Simulation summary

Crystal & Symmetry & System & Functional & Remark & Substitution energy [eV] \\
\hline
Bi$_2$Si$_3$O$_9$ & P6$_3$/m & $\mathrm{H_{O}}$ (next to 2 Si), substituted fraction x = 1/18 & HSE & doubtful: it includes the strain energy of another functional's geometry & 7.2 \\
2H-niobium disulfide & P6$_3$/mmc & $\mathrm{Pd_{Nb}}$, substituted fraction x = 1/8 & rev-vdW-DF2 & - & 3.0 \\
Ba3In2P4 & C2/c & Ga substituting for In, 1 in 8 & r²SCAN & - & 0.0 \\
Mn$_2$CoAl & F$\bar{4}$3m & $\mathrm{Cd_{Mn}}$ (next to 4 Co and 4 Mn), substituted fraction x = 1/16 & mBEEF & doubtful: it includes the strain energy of another functional's geometry & 1.0 \\
LaPdGa & P$\bar{6}$m2 & $\mathrm{In_{Ga}}$, substituted fraction x = 1/12 & HSE & - & 0.3 \\
Sc2AlSi2 & P4/mbm & Tl substituting for Al, 1 in 6 & LDA+SOC & - & 1.1 \\
HfZr6C2N5 & Imm2 & B substituting for C (next to 2 Hf and 4 Zr), 1 in 4 & GGA-PBEsol & - & 0.8 \\
Au$_2$Ag$_3$ & I4/mmm & $\mathrm{Li_{Ag}}$ (next to 8 Ag and 4 Au), substituted fraction x = 1/15 & r2SCAN+SOC & doubtful: it includes the strain energy of another functional's geometry & -0.7 \\
rock-salt barium oxide & - & $\mathrm{H_{O}}$, substituted fraction x = 1/16 & GGA-PBEsol & doubtful & 4.4 \\
beta-ZnP2 & P21/c & Bi substituting for P (site 1 of 4), 1 in 32 & r²SCAN & - & 1.9 \\
ScCoBN & P4/nmm & $\mathrm{In_{Sc}}$, substituted fraction x = 1/8 & r2SCAN+SOC & - & 5.1 \\
InSn$_2$Br$_5$ & Fmmm & $\mathrm{Zn_{In}}$, substituted fraction x = 1/4 & r²SCAN & doubtful: the cell's symmetry or starting geometry may have kept it from a lower structure & 2.0 \\
ordered In$_{0.125}$Ga$_{0.625}$Al$_{0.25}$N & C222 & $\mathrm{P_{N}}$ (next to 1 Al, 2 Ga and 1 In), substituted fraction x = 1/16 & r2SCAN+rVV10 & - & 2.6 \\
ordered SrZn$_2$Ge$_{0.5}$Si$_{1.5}$ & P$\bar{4}$m2 & $\mathrm{In_{Si}}$ (4-fold site), substituted fraction x = 1/12 & r2SCAN+SOC & - & -0.2 \\
copper(I) tetracyanoborate & P$\bar{4}$3m & $\mathrm{Sb_{Cu}}$, substituted fraction x = 1/4 & DFT-LDA & doubtful: it includes the strain energy of another functional's geometry & 3.1 \\
RuPt & C2/m & $\mathrm{Pd_{Pt}}$, substituted fraction x = 1/18 & r²SCAN & - & 0.1 \\
L12 PdCu3 & Pm-3m & Mo substituting for Pd, 1 in 8 & HSE & - & 3.4 \\
Ti$_2$Si$_3$ & P6$_3$/mmc & $\mathrm{Zr_{Ti}}$, substituted fraction x = 1/16 & AM05 & doubtful: it includes the strain energy of another functional's geometry & -0.2 \\
barium metaniobate & Pbam & $\mathrm{Re_{Nb}}$, substituted fraction x = 1/8 & r²SCAN & doubtful & 5.2 \\
Cd$_4$Zn$_3$SeTe$_6$ & R3m & $\mathrm{Sb_{Te}}$ (site 3 of 6), substituted fraction x = 1/18 & GGA-PBEsol & - & 1.5 \\
La$_4$AgGa & P4/mcc & $\mathrm{Ba_{La}}$, substituted fraction x = 1/16 & r²SCAN & - & 0.5 \\
Ga3AlAs4 & P3m1 & Te substituting for As (site 6 of 8), 1 in 24 & GGA-PBEsol & doubtful & 0.8 \\
CdCo$_2$F$_6$ & P$\bar{3}$1m & $\mathrm{Ga_{Co}}$, substituted fraction x = 1/6 & BLYP & doubtful: it includes the strain energy of another functional's geometry & -1.0 \\
In$_5$AlAs$_2$Sb$_4$ & P1 & $\mathrm{P_{Sb}}$ (site 2 of 4), substituted fraction x = 1/12 & r²SCAN & - & -0.2 \\